Within r²SCAN+rVV10, the reaction HfCl4 → HfCl3* + Cl* at a full inhibitor layer of aniline (bound by aniline → aniline*; 1.8 per nm²) on Pt(111) (clean surface) (cell footprint 1.67 nm²) (remark: not checked against measurements; the top may be a constrained point on the way into the layer) is found to have an ETS − E(separated reactants) of -1.03 eV and an ETS(inhibited) − ETS(uninhibited), each at its best site of 0.66 eV.

Within optB88-vdW//r²SCAN+rVV10, the reaction Ru(chd)(CO)3 → C9H7O3Ru* + H* (by C-H scission, on the surface's metal atoms; Ru(chd)(CO)3 = tricarbonyl(1,3-cyclohexadiene)ruthenium) at a full inhibitor layer of acetylacetone (enol) (bound by Hacac → C5H7O2* + ½ H2; 3.4 per nm²) on clean TiN(100) surface (cell footprint 1.78 nm²) (remark: not checked against measurements; from a constrained structure, not a true saddle) is found to have an ETS − E(separated reactants) of 4.61 eV and an ETS(inhibited) − ETS(uninhibited), each at its best site of 4.78 eV.

The reaction [C5H7O2]* + AlMe2(OiPr) → Me* + [C5H7O2]AlMe(OiPr)* (AlMe2(OiPr) = isopropoxodimethylaluminium) at a full inhibitor layer of acetylacetone (enol) (bound by Hacac + OH* → C5H7O2* + H2O; 3.6 per nm²), less one molecule per cell, on amorphous Al₂O₃ surface bearing 7.2 OH groups per nm² (cell footprint 1.11 nm²) was studied in ωB97M-V//r²SCAN+rVV10 (remark: not checked against measurements; a higher saddle may lie on the way; one patch of a glass that a learned potential made; the slab has a lower form), where its ETS − E(separated reactants) equals -0.26 eV and its activation energy Ea referenced to the adsorbed state equals 1.32 eV.

Within ωB97M-V//r²SCAN+rVV10, the reaction O-H* + HfCp2Me2 → O-Hf(C5H5)2Me* + CH4 (HfCp2Me2 = bis(cyclopentadienyl)dimethylhafnium) at a full inhibitor layer of trimethoxy(propyl)silane (bound by Si(nPr)(OMe)3 + H* → SiC5H13O2* + CH4O; 2.8 per nm²), less one molecule per cell, on amorphous SiO₂ surface bearing 4.1 OH groups per nm² (cell footprint 1.45 nm²) (remark: not checked against measurements; one patch of a glass that a learned potential made; the slab has a lower form) is found to have an ETS − E(separated reactants) of -0.01 eV, an activation energy Ea referenced to the adsorbed state of 0.88 eV, an ETS(inhibited) − ETS(uninhibited), each at its best site of 0.65 eV, a ΔE, separated reactants → adsorbed products of -2.47 eV and a ΔE, separated reactants → separated products of -2.07 eV.

The reaction O-H* + HfCpCl3 → O-Hf(C5H5)Cl2* + HCl (HfCpCl3 = trichloro(cyclopentadienyl)hafnium) on hydroxylated ZrO₂(-111) in the monoclinic phase, with 4.5 bridging OH/nm² (cell footprint 1.33 nm²) was studied in rev-vdW-DF2//r²SCAN+rVV10 (remark: r2SCAN+rVV10 missed its lab check on barriers; a higher saddle may lie on the way; an unconfirmed saddle), where its ETS − E(separated reactants) equals -1.08 eV.

The reaction Ru(tmm)(CO)3 → C7H5O3Ru* + H* (by C-H scission; Ru(tmm)(CO)3 = tricarbonyl(trimethylenemethane)ruthenium) at a full inhibitor layer of thiophene (bound by thiophene → C4H4S*; 2.5 per nm²), less one molecule per cell, on bare Ru(0001) (1.57 nm² cell) was studied in rev-vdW-DF2//r²SCAN+rVV10 (remark: not checked against measurements; the top may be a constrained point on the way into the layer), where its ETS − E(separated reactants) equals -0.28 eV and its ETS(inhibited) − ETS(uninhibited), each at its best site equals 2.75 eV.

The reaction MoCl5 → MoCl4* + Cl* at a full inhibitor layer of pentanenitrile (bound by BuCN → C5H8N* + ½ H2; 2.6 per nm²), less one molecule per cell, on Mo(110) (clean surface) (cell footprint 1.54 nm²) was studied in r²SCAN+rVV10 (remark: not checked against measurements), where its ETS − E(separated reactants) equals -5.97 eV, its activation energy Ea referenced to the adsorbed state equals 0.16 eV and its ΔE, separated reactants → adsorbed products equals -6.19 eV.

The etch step (*Ge)3Ge(OH) + HF(g) → (*Ge)2GeF(OH) + *GeH (HF breaking the Ge-Ge back bond) on slab of Ge(111) whose top-layer atoms are each capped with one H (computational cell spanning 1.25 nm² in the surface plane) was studied in RPBE//r²SCAN+rVV10 (remark: r2SCAN+rVV10 missed its lab check on barriers; a structure isn't fully relaxed), where its relative TS energy (separated reactants = 0) equals 1.97 eV.

The reaction O-[C4H12NSi]* + Ti(NMe2)4 → O-Ti(NMe2)3* + [C4H12NSi]NMe2* (Ti(NMe2)4 = tetrakis(dimethylamido)titanium) at a full inhibitor layer of bis(dimethylamino)dimethylsilane (bound by SiMe2(NMe2)2 + H* → SiC4H12N* + C2H7N; 2.0 per nm²), less one molecule per cell, on amorphous TiO₂ surface bearing 4.1 OH groups per nm² (cell footprint 1.46 nm²) was studied in rev-vdW-DF2//r²SCAN+rVV10 (remark: not checked against measurements; from a constrained structure, not a true saddle; one patch of a glass that a learned potential made; the true top may be higher), where its ETS − E(separated reactants) equals 0.56 eV and its activation energy Ea referenced to the adsorbed state equals 1.79 eV.

The reaction Nb-O + H2O → Nb-OH + H-O of one molecule with one Nb-O bond in non-crystalline Nb₂O₅ (one bond chosen as representative, 2 Å long, coordination 6 O at the attacked Nb and 2 Nb at the leaving O, angle at that O 163°) was studied in r²SCAN+rVV10 (remark: barely checked against measurements; a learned potential made the glass; other bonds change too; probably about 0.2 eV too low, to judge by coupled cluster on molecules; the search is unsure in glasses with a metal; the attacked bond doesn't fully break), where its saddle-point energy (isolated molecule + pristine glass taken as zero) equals 0.46 eV.

The reaction Si-N + H2 → Si-H + H-N of one molecule with one Si-N bond in hydrogenated amorphous silicon carbonitride (SiCN:H) with 39% H (modelled as Si36N22C28H54) (at one 1.77 Å bond picked for a low product, with the attacked Si bonded to 1 H, 1 N and 2 C, and the leaving N to 1 H and 2 Si at angles of 114° and 121° to the bond) was studied in rev-vdW-DF2 on r²SCAN+rVV10 geometries (remark: barely checked against measurements; the glass is a bond-switching model; probably about 0.2 eV too low, to judge by coupled cluster on molecules), where its saddle-point energy (isolated molecule + pristine glass taken as zero) equals 2.09 eV and its activation energy Ea from the lowest-energy pre-reaction state at the bond equals 2.21 eV.

The reaction [C5H7O2]* + Hf(MeCp)2Me(OMe) → Me* + [C5H7O2]Hf(MeCp)2(OMe) (Hf(MeCp)2Me(OMe) = methoxo(methyl)bis(methylcyclopentadienyl)hafnium) at a full inhibitor layer of acetylacetone (enol) (bound by Hacac + NH2* → C5H7O2* + NH3; 3.4 per nm²) on amorphous Si₃N₄ surface with 4.3 NH₂ nm⁻² and 4.3 NH nm⁻² (cell footprint 1.16 nm²) was studied in optB88-vdW//r²SCAN+rVV10 (remark: not checked against measurements; from a constrained structure, not a true saddle; its edge-sharing tetrahedra may be unusually reactive; one patch of a glass that a learned potential made; the slab has a lower form), where its ETS − E(separated reactants) equals 4.91 eV and its activation energy Ea referenced to the adsorbed state equals 5.92 eV.

Within PBE0-D3(BJ) on r²SCAN+rVV10 geometries, the reaction Si-O + H2 → Si-H + H-O of one molecule with one Si-O bond in organosilicate glass (SiCOH) with two methyl groups to three Si (modelled as Si27C18O45H54) (lowest found in a search over such bonds) (remark: barely checked against measurements; the glass is a bond-switching model; probably about 0.2 eV too low, to judge by coupled cluster on molecules) is found to have a saddle-point energy (isolated molecule + pristine glass taken as zero) of 2.36 eV.

Within HSE06-D3(BJ)//r²SCAN+rVV10, the reaction SiH2(g) → SiH2* (addition to dangling bonds; the Si atom bridges the two sites) at two neighbouring atoms of a step's edge (bare C and bare C) on otherwise hydrogen-covered (0001) face of 4H-SiC with bilayer steps (cell cross-section 2.62 nm² parallel to the surface) (remark: r2SCAN+rVV10 missed its lab check on barriers; a lower path may exist; a spin crossing wasn't calculated; a structure isn't fully relaxed) is found to have a saddle-point energy relative to the separated reactants of -3.96 eV.

The reaction O-H* + Ru(tmm)(CO)3 → O-Ru(CO)3(tmm·H)* (Ru(tmm)(CO)3 = tricarbonyl(trimethylenemethane)ruthenium) at a full inhibitor layer of aniline (bound by aniline + OH* → C6H6N* + H2O; 4.2 per nm²), less one molecule per cell, on amorphous HfO₂ surface bearing 6.7 OH groups per nm² (cell footprint 1.19 nm²) was studied in HSE06-D3(BJ)//r²SCAN+rVV10 (remark: not checked against measurements; one patch of a glass that a learned potential made), where its ETS − E(separated reactants) equals 2.61 eV, its activation energy Ea referenced to the adsorbed state equals 3.15 eV, its ETS(inhibited) − ETS(uninhibited), each at its best site equals 2.22 eV and its ΔE, separated reactants → adsorbed products equals 1.30 eV.

Within optB88-vdW//r²SCAN+rVV10, the reaction Hf(NMe2)4 → Hf(NMe2)3* + NMe2* (Hf(NMe2)4 = tetrakis(dimethylamido)hafnium) at a full inhibitor layer of acetylacetone (enol) (bound by Hacac → C5H7O2* + ½ H2; 2.7 per nm²), less one molecule per cell, on Cu(111) (clean surface) (cell footprint 1.48 nm²) (remark: not checked against measurements; the inhibitors move aside, over an unknown barrier) is found to have an ETS − E(separated reactants) of -0.04 eV, an activation energy Ea referenced to the adsorbed state of 1.16 eV and a ΔE, separated reactants → adsorbed products of -0.05 eV.

The reaction HfCl4 → HfCl3* + Cl* at a full inhibitor layer of aniline (bound by aniline + OH* → C6H6N* + H2O; 4.3 per nm²) on amorphous InGaZnO₄ surface bearing 6.9 OH groups per nm² (cell footprint 1.16 nm²) was studied in r²SCAN+rVV10 (remark: not checked against measurements; an unconfirmed saddle; one patch of a glass that a learned potential made; the slab has a lower form), where its ETS − E(separated reactants) equals 1.00 eV, its activation energy Ea referenced to the adsorbed state equals 1.57 eV and its ETS(inhibited) − ETS(uninhibited), each at its best site equals 2.85 eV.

Within rev-vdW-DF2 on r²SCAN+rVV10 geometries, the reaction Si-O + HCl → Si-Cl + H-O of one molecule with one Si-O bond in Si₃₆F₈O₆₈ model of FSG (SiOF) containing 7 atom % F (at one 1.62 Å bond picked for a low product, with the attacked Si bonded to 1 F and 3 O, and the leaving O to 2 Si at an angle of 135° to the bond) (remark: barely checked against measurements; the glass is a bond-switching model; probably about 0.2 eV too low, to judge by coupled cluster on molecules) is found to have a saddle-point energy (isolated molecule + pristine glass taken as zero) of 1.16 eV and an activation energy Ea from the lowest-energy pre-reaction state at the bond of 1.52 eV.

Within PBE0-D3(BJ) on r²SCAN+rVV10 geometries, the reaction Mg-O + H2O → Mg-OH + H-O of one molecule with one Mg-O bond in non-crystalline CaMgSi₂O₆ (at one 2.01 Å bond picked as typical, with the attacked Mg bonded to 6 O, and the leaving O to 1 Si, 2 Mg and 1 Ca at angles of 100°, 110° and 126° to the bond) (remark: barely checked against measurements; a learned potential made the glass; other bonds change too; probably about 0.2 eV too low, to judge by coupled cluster on molecules; the search is unsure in glasses with a metal; the attacked bond doesn't fully break) is found to have a saddle-point energy (isolated molecule + pristine glass taken as zero) of 1.07 eV.

Within r²SCAN+rVV10, the reaction Hf(NMe2)4 → C8H23HfN4* + H* (by C-H scission; Hf(NMe2)4 = tetrakis(dimethylamido)hafnium) at a full inhibitor layer of isopropanol (bound by iPrOH → C3H7O* + ½ H2; 4.0 per nm²), less one molecule per cell, on W(110) (clean surface) (cell footprint 1.48 nm²) (remark: not checked against measurements; from a constrained structure, not a true saddle) is found to have an ETS − E(separated reactants) of 0.21 eV, an activation energy Ea referenced to the adsorbed state of 0.93 eV and an ETS(inhibited) − ETS(uninhibited), each at its best site of 3.82 eV.

The reaction [C4H9S]* + HfCl4 → Cl* + [C4H9S]HfCl3* at a full inhibitor layer of butanethiol (bound by BuSH → C4H9S* + H*; 4.4 per nm²) on adsorbate-free (010) face of NiSi (Miller indices referred to the Pnma cell with b shortest) (cell footprint 1.13 nm²) was studied in r²SCAN+rVV10 (remark: not checked against measurements; the slab has a lower form), where its ETS − E(separated reactants) equals 0.04 eV and its activation energy Ea referenced to the adsorbed state equals 0.66 eV.

The reaction [C6H5N]H* + HfCl4 → [C6H5N]HfCl3* + HCl at a full inhibitor layer of aniline (bound by aniline + OH* → C6H6N* + H2O; 3.9 per nm²) on amorphous Ta₂O₅ surface bearing 4.7 OH groups per nm² (cell footprint 1.27 nm²) was studied in optB88-vdW//r²SCAN+rVV10 (remark: not checked against measurements; one patch of a glass that a learned potential made; the slab has a lower form), where its ETS − E(separated reactants) equals 1.27 eV, its activation energy Ea referenced to the adsorbed state equals 1.97 eV, its ΔE, separated reactants → adsorbed products equals 1.00 eV and its ΔE, separated reactants → separated products equals 1.05 eV.

Within r²SCAN+rVV10, the reaction N-H* + MoCl5 → N-MoCl4* + HCl on AlN(0001) with every outermost Al atom capped, 75% by NH₂ and 25% by NH₃ (cell footprint 1.00 nm²) (remark: this method missed its lab check on barriers; a lower path may exist; a proton moves first, over the path's highest saddle; other bonds change too; the polar slab has an unscreened field) is found to have a transition-state energy (relative to the separated reactants, after a proton's move) of -0.69 eV.

The reaction Si-N + HF → Si-F + H-N of one molecule with one Si-N bond in silicon-rich hydrogenated amorphous silicon nitride (SiN:H) with 13% H (modelled as Si52N56H16) (at one 1.71 Å bond picked as typical, with the attacked Si bonded to 1 H and 3 N, and the leaving N to 3 Si at angles of 115° and 118° to the bond) was studied in r²SCAN+rVV10 (remark: barely checked against measurements; the glass is a bond-switching model; probably about 0.2 eV too low, to judge by coupled cluster on molecules; the attacked bond doesn't fully break), where its saddle-point energy (isolated molecule + pristine glass taken as zero) equals 0.94 eV and its activation energy Ea from the lowest-energy pre-reaction state at the bond equals 1.05 eV.